{"formula": "monoclinic Ag₃Cu₃Sn₂", "sg": "Pm, no. 6", "xc": "PET-OMat-S (machine-learned potential)", "shear modulus (Hill average) [GPa]": 18.94, "Young's modulus (Hill average) [GPa]": 52.79, "Poisson's ratio (Hill average)": 0.393, "longitudinal speed of sound in a polycrystal [km/s]": 3.437, "transverse speed of sound in a polycrystal [km/s]": 1.441, "elastic Debye temperature [K]": 188.3}
{"formula": "monoclinic GeSi₃C₆", "sg": "Cm, no. 8", "case": "+1.2% biaxial strain in the (010) plane", "xc": "CHGNet 0.3.0 (machine-learned potential)", "remark": "doubtful: it relaxed to a cell whose proportions differ from the given one's by over 8%", "volume [Å³/atom]": 9.8}